Calculated properties

CrF5 [C2/c], neutral Cu interstitial, 36-atom cell
functional: r2SCAN+rVV10
remark: doubtful: the moment doesn't fit the electron count, so bands are partly filled on this k-mesh
net spin moment of the cell: 10.2 μB
largest spin moment on one atom: 1.548 μB

NbMoCo$_4$ [R$\bar{3}$m], neutral missing cobalt atom (site 1 of 3), simulation box of 36 atoms
functional: GGA-PBEsol
remark: doubtful
net spin moment of the cell: 3.535 μB

Fe$_2$CoGe [F$\bar{4}$3m], ruthenium-on-germanium substitution, sublattice concentration 1/8
functional: r²SCAN
remark: doubtful
net spin moment of the cell: 50.07 μB

NiO$_2$, fluorine-on-oxygen substitution in a sheet, sublattice concentration 1/24
functional: HISS
net spin moment of the cell: 1 μB